{"formula": "Sc3Cu4Si2", "sg": "P-62m", "xc": "DFT-r2SCAN", "interband ε2 (0.5 eV)": 23, "interband ε2 (0.75 eV)": 17, "interband ε2 (1 eV)": 24, "interband ε2 (1.25 eV)": 20, "interband ε2 (1.5 eV)": 20, "interband ε2 (2 eV)": 20}
{"formula": "Ba2PdZn3Ge4", "sg": "P-4m2", "xc": "DFT-r2SCAN", "interband ε2 (0.5 eV)": 67, "interband ε2 (0.75 eV)": 52, "interband ε2 (1 eV)": 37, "interband ε2 (1.25 eV)": 15, "interband ε2 (1.5 eV)": 11, "interband ε2 (2 eV)": 14}
{"formula": "Ca₃Cu₂Al₉", "sg": "Immm, No. 71", "xc": "DFT-r2SCAN", "interband ε2 (3 eV)": 17, "interband ε2 (5 eV)": 5.0}
{"formula": "Ba2Au6InSi", "sg": "R-3m", "xc": "DFT-r2SCAN", "interband ε2 (3 eV)": 7.7, "interband ε2 (5 eV)": 4.8}
{"formula": "Sr2Ni5Zn5", "sg": "Pmmm", "xc": "DFT-r2SCAN", "interband ε2 (3 eV)": 10, "interband ε2 (5 eV)": 4.4}
{"formula": "HfPd₂Cu", "sg": "P4/mmm, No. 123", "xc": "DFT-r2SCAN", "interband ε2 (0.5 eV)": 11, "interband ε2 (0.75 eV)": 18, "interband ε2 (1 eV)": 15, "interband ε2 (1.25 eV)": 19, "interband ε2 (1.5 eV)": 17, "interband ε2 (2 eV)": 18}
{"formula": "Ir₂Cu₂Zn₅", "sg": "P1̄, No. 2", "xc": "DFT-r2SCAN", "interband ε2 (0.5 eV)": 46, "interband ε2 (0.75 eV)": 35, "interband ε2 (1 eV)": 36, "interband ε2 (1.25 eV)": 29, "interband ε2 (1.5 eV)": 22, "interband ε2 (2 eV)": 22}
{"formula": "Ti₄NbMn₅", "sg": "P4/mmm, No. 123", "xc": "DFT-r2SCAN", "interband ε2 (3 eV)": 23, "interband ε2 (5 eV)": 12}